Calculated properties

Compound, Space group, Case, Theory, Remark, Result, observed
divanadium trioxide, "Ia3̄, #206", "Co_V (site 1 of 2), 1/16 substitution", r2SCAN+rVV10, doubtful: it includes the strain energy of another functional's geometry, substitution energy 2.91 eV, -
TiNb₄, "C2/m, #12", "(100) facet, 6.7 Å thin film", r²SCAN, -, mean distance to the nearest neighbour 2.729 Å; distance between the film's outermost nuclei 5.059 Å; shortest distance between two atoms 2.721 Å, -
Ta3CrAl2C2, P3m1, "neutral Al-on-Ta antisite (site 3 of 3), 32-atom cell, from the pure elements", r²SCAN, -, formation energy 1.61 eV, -
CoPd₅, "Cmmm, #65", "(100) facet, 5.7 Å thin film", GGA-PBEsol, -, net magnetic moment 0.65 μB/atom, -
Nb3Ir, Pm-3n, "Pd substituting for Nb, 1 in 24", r²SCAN, -, density of states within about 0.4 eV of the Fermi level 0.697 states/eV per atom, -
NiAs-type SnCu, -, -, r²SCAN, -, density of states within about 0.4 eV of the Fermi level 0.286 states/eV per atom, -
Hf₃Cu, "P4/mmm, #123", -, GGA-PBEsol, -, bulk modulus 124 GPa, -
ZrTiSi₂Se₂, "P4mm, #99", "V_Zr×, 48-atom supercell, referenced to the pure elements", MACE-MPA-0 (machine-learned potential), doubtful: it relaxed to a cell whose proportions differ from the given one's by over 8%, formation energy 4.04 eV, -
Co₂Ag₂Cu, "R3m, #160", "(112̄0) facet, 4.0 Å thin film", r²SCAN, -, surface energy 1.40 J/m2, -
tin sesquiselenide, "Cc, #9", "Hᵢ×, 30-atom host supercell, Se-rich regime", GGA-PBEsol, -, formation energy 0.34 eV, -
Hf₂Zr₄Si₃, "Amm2, #38", -, TM, -, volume 19.2 Å³/atom, -
Ti3Zn2O, -, "(001) film, about 8 Å thick (on the ordered crystal's own axes), with Zr for the outermost Ti", HISS, doubtful: this k-mesh is coarse for a metal, work function 3.38 eV, -
In₄GaAs₅, "I4̄, #82", "(100) facet, 14.2 Å thin film", r²SCAN, -, calculated smallest direct gap 1.029 eV, "Ga0.2In0.8As (alloy, F-43m): band gap 0.51 eV (film, 300 K, direct, epitaxial single crystal on (100) GaAs, n = 1e17 to 1e18 cm-3, electroreflectance)"
IrPdSi2, P21/m, "(010) surface, 7.0 Å film", PET-OMat-S (machine-learned potential), -, surface energy 1.64 J/m2, -
Ir2NiO6, P42/mnm, "(001) surface, 13.9 Å film", BEEF-vdW, -, net magnetic moment 0.29 μB/atom, -
RhPt₄, "R3̄m, #166", "(101̄1) facet, 9.5 Å thin film", PET-OMAD-S (machine-learned potential), -, surface energy 2.07 J/m2, -
KNaLiAu₃P₂, "R3m, #160", -, SCAN0, doubtful, calculated band gap 1.33 eV, -
Rb₂PdH₂, "I4/mmm, #139", "(110) facet, 9.0 Å thin film", rSCAN, -, calculated band gap 1.57 eV, -
HfZr₂Ga₂, "P4/mbm, #127", -, r²SCAN, -, volume 19.7 Å³/atom, -
W₂BC₂, "Imm2, #44", -, r²SCAN, doubtful: the cell and its end members may not have kept one structure, energy of mixing from W2B3 and W2C3 in the Imm2 structure 97.75 meV/atom, -
TiAl₃N₄, "I4/mmm, #139", "(100) facet, 10.3 Å thin film", TM, -, work function 2.16 eV, -
Pd₆Au₅Ag, "P2/m, #10", "(001) facet, 20.6 Å thin film", HSE, -, work function 5.31 eV, -
LaPbO2Cl, P21/m, "Zr substituting for La, 1 in 6", r2SCAN+rVV10, doubtful: it includes the strain energy of another functional's geometry, substitution energy 2.23 eV, -
Pb₂STe, "R3m, #160", "(112̄0) facet, 10.6 Å thin film", HSE, -, ionization energy 4.93 eV, -